{"compound": "zinc blende gallium(III) antimonide", "space_group": "F-43m", "method": "vdW-DF-cx", "Γ-point TO mode frequency [cm⁻¹]": 218, "expt.": "zone-centre TO phonon = 231 cm⁻¹ (zincblende, single crystal, 300 K, Raman scattering)"}
{"compound": "rock salt lithium bromide", "space_group": "Fm-3m", "method": "MS2", "Γ-point TO mode frequency [cm⁻¹]": 153, "expt.": "zone-centre TO phonon = 170.9 cm⁻¹ (300 K)"}
{"compound": "CrO6Sc3", "space_group": "R-3", "method": "r²SCAN", "remark": "the highest polar mode's", "Γ-point TO mode frequency [cm⁻¹]": 633}
{"compound": "cubic europium difluoride", "method": "revPBE", "Γ-point TO mode frequency [cm⁻¹]": 142, "expt.": "zone-centre TO phonon = 203 cm⁻¹ (fluorite, 80 K)"}
{"compound": "orthorhombic bismuth trisulfide", "method": "r2SCAN+D4", "remark": "the highest polar mode's", "Γ-point TO mode frequency [cm⁻¹]": 306}
{"compound": "rock salt tin monotelluride", "space_group": "Fm-3m", "method": "HSE06+D3", "remark": "negative for an imaginary frequency, though too near zero to be told from a real one", "Γ-point TO mode frequency [cm⁻¹]": -14.9, "expt.": "zone-centre TO phonon = 3.2 meV (rock salt, 4 K)"}
{"compound": "β-caesium sulphate", "method": "r2SCAN+D4", "remark": "the highest polar mode's", "Γ-point TO mode frequency [cm⁻¹]": 1135}
{"compound": "rock-salt SrS", "space_group": "Fm-3m", "method": "HSE06+D3", "Γ-point TO mode frequency [cm⁻¹]": 199, "expt.": "zone-centre TO phonon = 185 cm⁻¹"}
{"compound": "rock salt silver(I) bromide", "space_group": "Fm-3m", "method": "optB86b-vdW", "Γ-point TO mode frequency [cm⁻¹]": 87.0, "expt.": "zone-centre TO phonon = 79 cm⁻¹ (NaCl type)"}
{"compound": "palmierite-type barium orthovanadate", "method": "PBEsol", "remark": "the highest polar mode's", "Γ-point TO mode frequency [cm⁻¹]": 860}
{"compound": "olivine-type lithium nickel phosphate", "method": "r2SCAN+D4", "remark": "the highest polar mode's", "Γ-point TO mode frequency [cm⁻¹]": 1138}
{"compound": "boron nitride (BN)", "space_group": "F-43m", "method": "vdW-DF-cx", "Γ-point TO mode frequency [cm⁻¹]": 1034, "expt.": "zone-centre TO phonon = 31.6 THz (zincblende, Raman spectroscopy)"}
{"compound": "zircon-type neodymium orthovanadate", "method": "r2SCAN+D4", "remark": "the highest polar mode's", "Γ-point TO mode frequency [cm⁻¹]": 817}
{"compound": "zinc blende ZnTe", "method": "revPBE", "Γ-point TO mode frequency [cm⁻¹]": 161, "expt.": "zone-centre TO phonon = 179 cm⁻¹"}
{"compound": "NaCl-type ytterbium(II) sulfide", "method": "vdW-DF2", "Γ-point TO mode frequency [cm⁻¹]": 185, "expt.": "zone-centre TO phonon = 199 cm⁻¹ (IR)"}
{"compound": "rock salt calcium sulphide", "method": "LDA", "Γ-point TO mode frequency [cm⁻¹]": 242, "expt.": "zone-centre TO phonon = 229 cm⁻¹"}
{"compound": "1T-zirconium(IV) sulfide", "method": "B3LYP", "remark": "it relaxed far from the starting structure; the highest polar mode's", "Γ-point TO mode frequency [cm⁻¹]": 333}
{"compound": "monoclinic CuO", "space_group": "C2/c", "method": "r2SCAN+D3", "remark": "the highest polar mode's", "Γ-point TO mode frequency [cm⁻¹]": 544}
{"compound": "mercuric telluride (HgTe)", "space_group": "F-43m", "method": "rVV10", "Γ-point TO mode frequency [cm⁻¹]": 99.6, "expt.": "zone-centre TO phonon = 116 cm⁻¹"}
{"compound": "anti-ReO3 cuprous nitride", "method": "r2SCAN0", "remark": "the highest polar mode's", "Γ-point TO mode frequency [cm⁻¹]": 684}
{"compound": "rock salt sodium iodide", "method": "PBE0", "Γ-point TO mode frequency [cm⁻¹]": 108, "expt.": "zone-centre TO phonon = 117 cm⁻¹ (infrared reflectivity oscillator fit)"}
{"compound": "zircon lutetium vanadate", "method": "PBE+D3", "remark": "the highest polar mode's", "Γ-point TO mode frequency [cm⁻¹]": 810}
{"compound": "stibnite (antimony(III) sulfide)", "method": "revPBE+D3", "remark": "the highest polar mode's", "Γ-point TO mode frequency [cm⁻¹]": 327}
{"compound": "scheelite-type barium molybdate(VI)", "method": "PBE0", "remark": "the highest polar mode's", "Γ-point TO mode frequency [cm⁻¹]": 829}